Simulation summary

C9H12O4 (P-1, No. 2) by DFT-HSE06 => calculated bandgap 4.7 eV
Mo2 W1 (P-1, No. 2) by DFT-r2SCAN => calculated bandgap 0.0 eV